DFT results

Crystal, Space group, Case, Theory, Remark, Electronic DOS in a window of about ±0.2 eV centered on the Fermi energy [states/eV per atom]
(110) C54-titanium disilicide surface, -, 6.2 Å film, rMS-RPBEl, -, 0.450
(010) HfRh6Al5 surface, "Cmmm, no. 65", 6.3 Å film, HSE06 hybrid DFT, doubtful, 0.602